| crystal | space group | method | remark | result |
|---|---|---|---|---|
| LaZnGa4 | P6/mmm | r2SCAN | - | ε′(633 nm) -18; optical dielectric constant (imaginary part, 633 nm) 26 |
| BaPtAuZn2 | I4mm | r2SCAN | metallic, and in good metals electrons carry most of the heat | Wiedemann–Franz electronic thermal conductivity at 300 K 34 W/m·K; B/G 4.14; longitudinal sound velocity 3.09 km/s; transverse acoustic velocity 1.32 km/s; mean acoustic wave velocity 1.49 km/s; T_Debye 159 K; lower limit of lattice thermal conductivity 0.41 W/m·K |
| CsBe2ScF8 | R-3 | r2SCAN | - | r2SCAN E_g w/o SOC 6.72 eV |
| GdMo2Al4 | I4/mmm | r2SCAN | - | slope of ln(magnetic moment) vs. ln(volume) 0.26; modulus of hydrostatic compression 138 GPa |